When Y8C3OS3 (R-3m) is calculated with DFT (r2SCAN) (remark: metallic, and in good metals electrons carry most of the heat), the bulk over shear modulus is 1.42, the longitudinal sound speed is 6.47 km/s, the transverse sound speed is 3.90 km/s, the mean sound speed is 4.31 km/s, the Debye temperature is 477 K and the minimum lattice thermal conductivity is 1.1 W/(m K).
We ran DFT (r2SCAN) on BaAg₄Si₂ (Cmmm) (remark: metallic, and in good metals electrons carry most of the heat) and found that its bulk over shear modulus is 2.34, its longitudinal sound speed is 4.04 km/s, its transverse sound speed is 2.11 km/s, its mean sound speed is 2.36 km/s, its Debye temperature is 257 K and its minimum lattice thermal conductivity is 0.61 W/(m K).
When VFe₁₁Si₄ (R3̄m) is calculated with DFT (r2SCAN) (remark: metallic, and in good metals electrons carry most of the heat), the bulk over shear modulus is 2.04, the longitudinal sound speed is 6.21 km/s, the transverse sound speed is 3.38 km/s, the mean sound speed is 3.77 km/s, the Debye temperature is 503 K and the minimum lattice thermal conductivity is 1.5 W/(m K).
We ran r2SCAN+rVV10 on C18H20O8P2Pb (C2) and found that its bulk over shear modulus is 2.11, its longitudinal sound speed is 3.94 km/s, its transverse sound speed is 2.12 km/s, its mean sound speed is 2.37 km/s, its Debye temperature is 331 K and its minimum lattice thermal conductivity is 1.0 W/(m K).
We ran DFT (r2SCAN) on La₈Ge₅Se (I4̄) (remark: metallic, and in good metals electrons carry most of the heat) and found that its bulk over shear modulus is 2.00, its longitudinal sound speed is 3.78 km/s, its transverse sound speed is 2.07 km/s, its mean sound speed is 2.31 km/s, its Debye temperature is 223 K and its minimum lattice thermal conductivity is 0.46 W/(m K).
When La₈Si₃Te₄S (R3̄m) is calculated with r2SCAN+rVV10 (remark: metallic, and in good metals electrons carry most of the heat), the bulk over shear modulus is 1.74, the longitudinal sound speed is 4.35 km/s, the transverse sound speed is 2.48 km/s, the mean sound speed is 2.76 km/s, the Debye temperature is 260 K and the minimum lattice thermal conductivity is 0.52 W/(m K).
When FeCo5Ni2 (I4/mmm) is calculated with DFT (r2SCAN) (remark: metallic, and in good metals electrons carry most of the heat), the bulk over shear modulus is 2.95, the longitudinal sound speed is 5.78 km/s, the transverse sound speed is 2.79 km/s, the mean sound speed is 3.14 km/s, the Debye temperature is 422 K and the minimum lattice thermal conductivity is 1.3 W/(m K).
We ran DFT (r2SCAN) on La₂NiAu₂ (C2/m) (remark: metallic, and in good metals electrons carry most of the heat) and found that its bulk over shear modulus is 3.74, its longitudinal sound speed is 3.20 km/s, its transverse sound speed is 1.42 km/s, its mean sound speed is 1.60 km/s, its Debye temperature is 165 K and its minimum lattice thermal conductivity is 0.40 W/(m K).
We ran DFT (r2SCAN) on Ca₂LaMg₉ (R3̄m) (remark: metallic, and in good metals electrons carry most of the heat) and found that its bulk over shear modulus is 1.55, its longitudinal sound speed is 5.43 km/s, its transverse sound speed is 3.19 km/s, its mean sound speed is 3.54 km/s, its Debye temperature is 350 K and its minimum lattice thermal conductivity is 0.73 W/(m K).
We ran r2SCAN+rVV10 on Y₄GeBiSe₂ (P2/m) (remark: metallic, and in good metals electrons carry most of the heat) and found that its bulk over shear modulus is 1.56, its longitudinal sound speed is 4.59 km/s, its transverse sound speed is 2.70 km/s, its mean sound speed is 2.99 km/s, its Debye temperature is 300 K and its minimum lattice thermal conductivity is 0.63 W/(m K).
We ran DFT (r2SCAN) on Ta₄Mn₃Ru (Pmmm) (remark: metallic, and in good metals electrons carry most of the heat) and found that its bulk over shear modulus is 2.02, its longitudinal sound speed is 5.53 km/s, its transverse sound speed is 3.02 km/s, its mean sound speed is 3.36 km/s, its Debye temperature is 410 K and its minimum lattice thermal conductivity is 1.1 W/(m K).
When Ba₂MgAg₄Ga₃ (P4̄m2) is calculated with DFT (r2SCAN) (remark: metallic, and in good metals electrons carry most of the heat), the bulk over shear modulus is 5.00, the longitudinal sound speed is 3.11 km/s, the transverse sound speed is 1.23 km/s, the mean sound speed is 1.40 km/s, the Debye temperature is 144 K and the minimum lattice thermal conductivity is 0.37 W/(m K).
We ran DFT (r2SCAN) on La₃Pt₄Al₇ (C2/m) (remark: metallic, and in good metals electrons carry most of the heat) and found that its bulk over shear modulus is 2.58, its longitudinal sound speed is 4.39 km/s, its transverse sound speed is 2.22 km/s, its mean sound speed is 2.48 km/s, its Debye temperature is 274 K and its minimum lattice thermal conductivity is 0.67 W/(m K).
When AgOCN (P2₁/m) is calculated with r2SCAN+rVV10, the bulk over shear modulus is 3.30, the longitudinal sound speed is 2.83 km/s, the transverse sound speed is 1.32 km/s, the mean sound speed is 1.48 km/s, the Debye temperature is 183 K and the minimum lattice thermal conductivity is 0.52 W/(m K).
We ran DFT (r2SCAN) on Sc3Zr3CuTe2 (P-62m) (remark: metallic, and in good metals electrons carry most of the heat) and found that its bulk over shear modulus is 1.74, its longitudinal sound speed is 5.09 km/s, its transverse sound speed is 2.91 km/s, its mean sound speed is 3.23 km/s, its Debye temperature is 343 K and its minimum lattice thermal conductivity is 0.77 W/(m K).
We ran r2SCAN+U on Co₂P₂O₇ (P1̄) and found that its bulk over shear modulus is 2.45, its longitudinal sound speed is 7.31 km/s, its transverse sound speed is 3.76 km/s, its mean sound speed is 4.21 km/s, its Debye temperature is 567 K and its minimum lattice thermal conductivity is 1.7 W/(m K).